First-principles data

tetragonal XeCl2 (xenon dichloride) in I4/mmm; r2SCAN+D3; ρ_calc: 2.58 g/cm^3; decomposition energy ΔEd (compound minus competing phases): 46 meV/atom
I2O5 in P21/c; r2SCAN+D4; ρ_calc: 5.20 g/cm^3; decomposition energy ΔEd (compound minus competing phases): -61 meV/atom [expt.: density = 4.98 g/cm³ (298 K)]
rhombohedral K2MoO3(TeO3) in R3m; r2SCAN; ρ_calc: 4.26 g/cm^3; decomposition energy ΔEd (compound minus competing phases): 64 meV/atom; atomization energy per atom: 4.52 eV/atom
Li2IrSn in F-43m; PBEsol; ρ_calc: 9.01 g/cm^3; total DOS at the Fermi energy: 0.38 per eV per atom
monoclinic TbSc4S5 in C2/m; r2SCAN; ρ_calc: 4.50 g/cm^3; decomposition energy ΔEd (compound minus competing phases): 26 meV/atom; total DOS at the Fermi energy: 0.48 per eV per atom
tetragonal Na5Li2Hg in P4/mmm; r2SCAN; ρ_calc: 2.33 g/cm^3; decomposition energy ΔEd (compound minus competing phases): 32 meV/atom; atomization energy per atom: 1.22 eV/atom; total DOS at the Fermi energy: 0.38 per eV per atom
Ti2MoPt in Fm-3m; r2SCAN; ρ_calc: 10.48 g/cm^3; decomposition energy ΔEd (compound minus competing phases): -72 meV/atom; atomization energy per atom: 5.87 eV/atom; total DOS at the Fermi energy: 0.35 per eV per atom
trigonal LaAlSi2 in P-3m1; r2SCAN; ρ_calc: 4.25 g/cm^3; decomposition energy ΔEd (compound minus competing phases): -2 meV/atom; atomization energy per atom: 4.78 eV/atom; total DOS at the Fermi energy: 0.28 per eV per atom
monoclinic Ba7(CN2)3F8 in C2/m; r2SCAN; ρ_calc: 4.83 g/cm^3; decomposition energy ΔEd (compound minus competing phases): 13 meV/atom; atomization energy per atom: 5.58 eV/atom
alpha-ZrNI in Pmmn; r2SCAN+D4; ρ_calc: 5.22 g/cm^3; decomposition energy ΔEd (compound minus competing phases): -131 meV/atom [expt.: density = 5.31 g/cm³ (FeOCl type, X-ray density, X-ray powder diffraction)]
trigonal Ag2CeBr6 in P-31m; r2SCAN+rVV10; ρ_calc: 5.26 g/cm^3; decomposition energy ΔEd (compound minus competing phases): 0 meV/atom; atomization energy per atom: 3.35 eV/atom
orthorhombic Ba3SrSn3Si in Pmm2; PBEsol; ρ_calc: 5.21 g/cm^3; total DOS at the Fermi energy: 0.37 per eV per atom
Sr3Pb4Te7 in R3; r2SCAN+rVV10; ρ_calc: 6.62 g/cm^3; decomposition energy ΔEd (compound minus competing phases): 18 meV/atom; atomization energy per atom: 3.69 eV/atom
monoclinic niobium oxyphosphate in P21/c; r2SCAN; ρ_calc: 3.39 g/cm^3; decomposition energy ΔEd (compound minus competing phases): -39 meV/atom; atomization energy per atom: 6.13 eV/atom
tetragonal SrH (strontium monohydride) in P4/nmm; vdW-DF3-opt2; ρ_calc: 2.84 g/cm^3; decomposition energy ΔEd (compound minus competing phases): 37 meV/atom; total DOS at the Fermi energy: 0.51 per eV per atom
rhombohedral NaSn2Sb2 in R-3m; vdW-DF-cx; ρ_calc: 5.53 g/cm^3; total DOS at the Fermi energy: 0.47 per eV per atom